Calculated properties

Formula, Symmetry, Functional, Result
hexagonal Pt₂HfCaAs₂, P6₃/mmc, r2SCAN, coherence length without defects in r2SCAN 697 nm; London penetration depth without defects 70 nm; product of λ and the phonons' mean square energy in r2SCAN 91 meV²; logarithmic mean energy of the phonons that couple in r2SCAN 10.9 meV
tetragonal ZnZr₃, I4/mmm, r2SCAN, coherence length without defects in r2SCAN 1687 nm; London penetration depth without defects in r2SCAN 74 nm; product of λ and the phonons' mean square energy in r2SCAN 99 meV²; logarithmic mean energy of the phonons that couple in r2SCAN 14.0 meV
ThOs2Ge2, I4/mmm, r2SCAN, coherence length without defects in r2SCAN 2613 nm; London penetration depth without defects in r2SCAN 56 nm; product of λ and the phonons' mean square energy in r2SCAN 84 meV²; logarithmic mean energy of the phonons that couple in r2SCAN 11.4 meV
NaPt2H6, P4/mmm, r2SCAN, coherence length without defects in r2SCAN 7136 nm; London penetration depth without defects in r2SCAN 28 nm; product of λ and the phonons' mean square energy in r2SCAN 6141 meV²; logarithmic mean energy of the phonons that couple in r2SCAN 97.0 meV
Nb3B4, Immm, r2SCAN, coherence length without defects in r2SCAN 3493 nm; London penetration depth without defects in r2SCAN 39 nm; product of λ and the phonons' mean square energy in r2SCAN 756 meV²; logarithmic mean energy of the phonons that couple 35.9 meV
TiPtZn2, F-43m, r2SCAN, coherence length without defects in r2SCAN 618 nm; London penetration depth without defects in r2SCAN 112 nm; product of λ and the phonons' mean square energy in r2SCAN 106 meV²; logarithmic mean energy of the phonons that couple in r2SCAN 9.3 meV
hexagonal Sc₄TbS₅, P6₃/mmc, r2SCAN, coherence length without defects in r2SCAN 1298 nm; London penetration depth without defects in r2SCAN 64 nm; product of λ and the phonons' mean square energy in r2SCAN 233 meV²; logarithmic mean energy of the phonons that couple in r2SCAN 20.7 meV